Calculated properties

Calculations on the band of the N-H stretch of NH bonded to Hf and Si (one mode per cell) at the reacting site after the step N-H* + HfCl4 → N-HfCl3* + HCl on α-cristobalite SiO2(101) with 4.9 NH2 per nm² (1.6 nm² cell) with HSE06-D3(BJ) (remark: not checked against measurements; one of several forms of this termination; the product may have lower forms) yield an integrated IR absorption intensity per cell, polarised along the surface normal of 0.9 km/mol.

Calculations on the band of the Ge-Si stretch of SiH3 bonded to Ge (2 modes per cell) at the reacting site after the step Si2H6(g) → SiH3* + SiH3* (at neighbouring atoms of two dimers in one row (bare Ge and bare Ge)) on Si(001)-(2×1):H surface (termination intact outside the sites involved) (2.4 nm² per periodic cell) with r2SCAN+rVV10 (remark: not checked against measurements; this method's intensities are noisy on Si and Ge, and weak ones by twofold or more; the product may have lower forms) yield an integrated IR absorption intensity per cell, polarised along the surface normal of 0.0 km/mol.

Calculations on the band of the rock of CH3 bonded to N (the 4th highest in wavenumber of 4 such; one mode per cell) at the reacting site after the step N-H* + SiMe3(NMe2) → N-SiMe2(NMe2)* + CH4 on β-Si<sub>3</sub>N<sub>4</sub>(0001) functionalized with NH<sub>2</sub> at 6.0/nm² and NH at 6.0/nm² (1.5 nm² per periodic cell) with GGA-PBEsol (remark: not checked against measurements; the product may have lower forms) yield an integrated IR absorption intensity per cell, polarised along the surface normal of 0.1 km/mol.